Computed values

With DFT-PBEsol, we obtain for Ru$_4$LaCaGe$_4$ (space group P4/mmm) a density ρ of 8.030 g/cm^3, an avg. NN distance r$_{NN}$ of 2.593 Å, a lattice constant a of 4.259 Å, a lattice constant c of 9.961 Å and a Ru-site bond length averaged over the 4 nearest neighbours of 2.422 Å.